Computed values

HSE06 on r2SCAN geometries gives an O atom (bonded to 1 In and 3 Ga at 1.92 to 2.54 Å) in amorphous InGaZnO₄ generated with a cooling rate of 270 K/ps (quenched sample no. 4, free of defects) (remark: such values missed their lab check; a learned potential made the glass) an electric quadrupole coupling constant C_Q of the O-17 nucleus of 2.45 MHz.